Calculated properties

Q: What does r2SCAN give for Bi4Ir6O19 (space group No. 197)?
A: The saturation magnetic polarisation Js is 0.053 T and the spin polarization ratio at the Fermi level is -9 %.

Q: What does r2SCAN+U give for K3Mg2PuCl9 (space group P-3m1)?
A: The saturation magnetic polarisation Js is 0.17 T.

Q: What does r2SCAN+rVV10 give for Ba3PuTe4 (space group No. 65)?
A: The saturation magnetic polarisation Js is 0.21 T and the spin polarization ratio at the Fermi level is 69 %.

Task: estimate the r2SCAN+rVV10 result for InNp3Rb3S8 (space group No. 166).
Answer: saturation magnetic polarisation Js 0.29 T and spin polarization ratio at the Fermi level 100 %

Q: What does r2SCAN give for Ga2InSr8 (space group No. 12)?
A: The saturation magnetic polarisation Js is 0.026 T and the spin polarization ratio at the Fermi level is 93 %.

Q: What does r2SCAN give for Co2Ni (space group No. 12)?
A: The saturation magnetic polarisation Js is 1.59 T and the spin polarization ratio at the Fermi level is -69 %.

Task: estimate the r2SCAN+U result for Cl8KNpSn2 (space group No. 2).
Answer: saturation magnetic polarisation Js 0.12 T

Q: What does r2SCAN give for FeCo7 (space group P4/mmm)?
A: The saturation magnetic polarisation Js is 2.13 T and the spin polarization ratio at the Fermi level is -70 %.

Q: What does r2SCAN give for VRh4Zn3 (space group Pmmm)?
A: The saturation magnetic polarisation Js is 0.039 T and the spin polarization ratio at the Fermi level is 14 %.

Q: What does r2SCAN+rVV10 give for As2Cs2Rb (space group No. 15)?
A: The saturation magnetic polarisation Js is 0.059 T and the spin polarization ratio at the Fermi level is -99 %.

Task: estimate the r2SCAN+rVV10 result for C8H6EuNO8 (space group No. 2).
Answer: saturation magnetic polarisation Js 0.27 T

Task: estimate the r2SCAN+U result for Cl2F2FeK2 (space group No. 12).
Answer: saturation magnetic polarisation Js 0.32 T

Task: estimate the r2SCAN result for AuPaRu2 (space group No. 123).
Answer: saturation magnetic polarisation Js 0.087 T and spin polarization ratio at the Fermi level 19 %

Q: What does r2SCAN give for Eu2HN (space group No. 166)?
A: The saturation magnetic polarisation Js is 2.36 T and the spin polarization ratio at the Fermi level is 100 %.

Task: estimate the r2SCAN+rVV10 result for C20H20Cl2CoN4O10 (space group No. 2).
Answer: saturation magnetic polarisation Js 0.062 T

Task: estimate the r2SCAN+rVV10 result for MgUI6 (space group C2/c).
Answer: saturation magnetic polarisation Js 0.072 T